the reaction CF2* → CF* + F* on Mo(110) | RPBE//rev-vdW-DF2 (remark: no saddle, as the path falls straight to the products) | energy of the proposed path's top above the adsorbed reactant: 0.04 eV
decomposition of surface-bound Ni(PF₃)₂ to surface-bound Ni(PF₃) and PF₃ on aluminum-terminated NiAl(100) | rev-vdW-DF2 (remark: this method missed its lab check; the barrier may be far too high, as the top wasn't joined to the reactant; no saddle, as the path falls straight to the products) | energy of the proposed path's top above the adsorbed reactant: 0.56 eV
the reaction RhCl(PF3)2* → Rh(PF3)2* + Cl* on Rh(111) precovered with 5.1 C2H5 per nm², 1.57 nm² cell | rev-vdW-DF2 (remark: this method missed its lab check on clean surfaces' barriers; the barrier may be too high, as the path starts above the reactants' lowest state; no saddle was found on the path) | energy of the proposed path's top above the adsorbed reactant: 0.30 eV | energy of the proposed path's top relative to the gas-phase reactant: -1.54 eV | energy of the proposed path's top less that on the clean surface, both relative to the gas: 1.71 eV
cleavage of fluorine from surface-bound MoF₂, with MoF and F both staying adsorbed, on Mo₅Si₃(110) terminated by silicon | optB88-vdW//rev-vdW-DF2 (remark: the same calculation in rev-vdW-DF2 missed its lab check; no saddle, as the path falls straight to the products) | energy of the proposed path's top above the adsorbed reactant: 0.05 eV
elementary step Si₂H₆* → SiH₃SiH₂* + H* on the Si-terminated (210) surface of TiSi (cell with b < c < a) | rev-vdW-DF2 (remark: this method missed its lab check; an adsorbate has partly split; the barrier may be far too high, as the path may not begin at the reactant's lowest pose; no saddle, as the path falls straight to the products) | energy of the proposed path's top above the adsorbed reactant: 0.32 eV
reaction Ti(CH3)2Cp2* → Ti(CH3)Cp2* + CH3* on Si-terminated C54-TiSi2(111) precovered with 8.8 Cl per nm², 1.82 nm² cell | rev-vdW-DF2 (remark: this method missed its lab check on clean surfaces' barriers; the surface itself rearranges; the layer rearranges into a lower form than its reference; the barrier may be far too high, as the path may not begin at the reactant's lowest pose; counts from the reactant's rearranged layer; the top may be too high, as its layer is in a higher form than the reactant's; may include a further rebuilding of the surface; no saddle, and the path may rise further) | energy of the proposed path's top above the adsorbed reactant: 0.61 eV
the reaction Co(CO)3(NO)* → Co(CO)3* + NO* on Al/Co-terminated CoAl(110) precovered with 17.6 Co per nm², 0.91 nm² cell | r²SCAN+rVV10//rev-vdW-DF2 (remark: the same calculation in rev-vdW-DF2 missed its lab check on clean surfaces' barriers; the energy of spin polarization is rev-vdW-DF2's; it may split as it lands; no saddle was found on the path; the slab's lower magnetic state isn't used) | energy of the proposed path's top above the adsorbed reactant: 0.69 eV
the reaction N2O* → N2* + O* on Ir(111) precovered with 1.9 (EtCp) per nm², 1.61 nm² cell | r²SCAN+rVV10//rev-vdW-DF2 (remark: the same calculation in rev-vdW-DF2 missed its lab check on clean surfaces' barriers; no saddle was found on the path) | energy of the proposed path's top above the adsorbed reactant: 0.00 eV | energy of the proposed path's top above the separately adsorbed products: 2.11 eV | energy of the proposed path's top relative to the gas-phase reactant: -1.05 eV
reaction SiH3N(CH3)2* → N(CH3)2* + SiH3* on Ru/Si-terminated CsCl-type RuSi(110) precovered with 3.1 PF3 per nm², 0.97 nm² cell | RPBE//rev-vdW-DF2 (remark: the surface itself rearranges; no saddle was found on the path) | energy of the proposed path's top above the adsorbed reactant: 1.37 eV | energy of the proposed path's top relative to the gas-phase reactant: 1.21 eV | energy of the proposed path's top less that on the clean surface, both relative to the gas: 0.98 eV
SiH₃Br* → SiH₂Br* + H* on the Sc/Si-terminated ScSi(010) surface (lattice constants c < a < b) | optB88-vdW//rev-vdW-DF2 (remark: the same calculation in rev-vdW-DF2 missed its lab check; it probably has a faster way to split; no saddle was found on the path) | energy of the proposed path's top above the adsorbed reactant: 0.00 eV | energy of the proposed path's top relative to the gas-phase reactant: -1.74 eV
the reaction Al(CH3)2Cl* → Al(CH3)Cl* + CH3* on Al-terminated Al3Ti(110) precovered with 3.6 N(CH3)2 per nm², 1.4 nm² cell | RPBE//rev-vdW-DF2 (remark: an adsorbed state may be short-lived; the layer rearranges into a higher form than its reference, and a lower one may exist; no saddle, as the path falls straight to the products; the reactant is unbound in this method, so this means little) | energy of the proposed path's top above the adsorbed reactant: 1.04 eV
dissociation of adsorbed W(CH₃)₆ into adsorbed W(CH₃)₅ and CH₃ on the Si-terminated (112) surface of tetragonal WSi₂ carrying 6.4 Cl atoms per nm², 1.24 nm² cell | RPBE//rev-vdW-DF2 (remark: the surface itself rearranges; an adsorbed state may be short-lived; only a state on top of the layer, and a chemisorbed one may have been missed; the layer has a lower arrangement that the search missed; the layer rearranges into a higher form than its reference, and a lower one may exist; may include a further rebuilding of the surface; no saddle, as the path falls straight to the products; further bonds break past the saddle; the reactant is unbound in this method, so this means little) | energy of the proposed path's top above the adsorbed reactant: 0.96 eV